First-principles data

We ran ωB97M-V/SMD//B3LYP-D4 on nucleophilic attack by F⁻(aq) on the SiON model cluster Si(OSiH$_3$)$_3$-NHSiH$_3$ with rupture of the Si–N bond (with 3 extra explicit water molecules and 1 M etchant, via an associative route) (remark: this method missed its lab check) and found that its ΔG$_{RC}$ relative to isolated reactants (T = 25 °C) is 28.1 kJ mol⁻¹, its G$_{rel}$ of the Si–O bond-forming, H-transfer transition state TS1 (25 °C, zero at separated reactants) is 74.3 kJ mol⁻¹, its Gibbs free energy at 25 °C of adduct intermediate Int1 referenced to the infinitely separated reactants is 62.2 kJ mol⁻¹, its ΔG‡ of TS2 (2 H transfers) measured from the separated reactants at 25 °C is 83.8 kJ mol⁻¹, its Gibbs free energy of the second intermediate (adduct) relative to the separated reactants at 25 °C is 30.7 kJ mol⁻¹ and its ΔG(isolated reactants → TS3) at 25 °C with the Si-F bond forming in TS3 is 64.5 kJ mol⁻¹.
We ran r2SCAN+rVV10 on the reaction N2H4 → NHNH2* + H* (dissociative adsorption) on Mo(110) surface, no adsorbates or surface termination groups (1.12 nm² supercell) (remark: not checked against measurements) and found that its ΔE$_{ads}$ before reaction (negative if bound) is -1.89 eV and its reaction energy from separated reactants to product is -3.22 eV.
When diffusion of the pair of substitutional As and a vacancy on Si sites along the Σ13 (510)[001] symmetric tilt grain boundary in diamond-cubic Si (net charge 0 e) is calculated with PBEsol (remark: not checked against measurements), the ΔE$_{seg}$ (reference: same defect in bulk Si, < 0 favors segregation) is -1.17 eV.
We ran r2SCAN+rVV10 on a coherent epitaxial Cu layer on clean TaC(100) and found that its lattice misfit of the film to the substrate, relative to the film's own fcc (100) (positive = film under tensile strain) is 25.1 % and its in-plane misfit strain with respect to bcc (100) of the same atomic volume (positive in tension) is 11.4 %.
We ran LDA on r2SCAN+rVV10 geometries on N(O) substitutional point defect at the 180° domain wall with (010) wall plane in FE orthorhombic Pca2_1 Hf$_{0.5}$Zr$_{0.5}$O$_2$ (with the tetragonal pattern kept and the polar layers in register, cations ordered in planes that alternate along c, at +1% biaxial strain across the polar axis, charge -1, defect at (0.25, 0.75, 0.25) of the non-polar parent's cell, 3-fold O site, one defect per 53 Å² of wall) (remark: not checked against measurements; uncorrected for its images' field, which can attract the wall) and found that its unsigned energy difference of the defect between the two domains is 0.016 eV.
When AlMe2Cl adsorbed on W(110), with half a layer of O in threefold hollows (2×1) (undissociated, 0.88 molecules/nm²) is calculated with rev-vdW-DF2 (remark: not checked against measurements; at best metastable, as a reacted form is lower in r2SCAN+rVV10), the adsorption energy relative to half a free dimethylaluminium chloride molecule, [AlMe2Cl]2 is -1.01 eV.
When Cr substitutional at the W site of freestanding single-layer 2H-WS$_2$ is calculated with HSE06 (remark: such sites, shapes and spins missed their lab check), the d$_{min}$(Cr–S) in charge state +1 is 2.32 Å, the Bader charge of the Cr atom in charge state +1 is 1.22 e, the d$_{min}$(Cr–S) in charge state 0 is 2.34 Å, the Bader charge of the Cr atom in charge state 0 is 1.21 e, the d$_{min}$(Cr–S) in charge state -1 is 2.31 Å and the Bader charge of the Cr atom in charge state -1 is 1.24 e.
When the point defect V$_\text{Si}$ in LaSi$_2$ (I4$_1$/amd) is calculated with RPBE + defect scattering theory (remark: not checked against measurements), the Tr(Δρ$_0$)/(3c) (c → 0) is 21.3 μΩ cm per at.%.